Calculated properties

OH-terminated α-cristobalite SiO2(101) with 4.9 single Si-OH groups per nm², band of the C-H stretch of CH2 bonded to C and N (the 2nd highest in wavenumber of 3 such; one mode per cell) at the reacting site after the step O-H* + SiMe3(NC4H8) → O-SiMe2(NC4H8)* + CH4, 1.6 nm² surface cell by DFT (PBEsol) (remark: not checked against measurements; the product may have lower forms) => IR band intensity per simulation cell (electric field along the surface normal) 0.2 km/mol